First-principles data

When HfSiO4 in No. 109 is calculated with MACE-MPA-0 (machine-learned potential) (remark: doubtful: the cell and its end members may not have kept one structure), the enthalpy of mixing ΔH_mix from the P42/mnm end members SiO2 and HfO2 is 150.4 meV atom⁻¹.